With r2SCAN, we obtain for Al on one Mo site paired with F displaced from the center of a second, vacant Mo site in Mo [Im-3m, #229] (108-site cell, d_pair = 3.33 Å, site-to-site distance 2.73 Å, 1 host neighbor in common, CN(F–Mo) = 5) a shortest F-Mo distance of 2.18 Å and a displacement of F off the lattice site of 1.05 Å.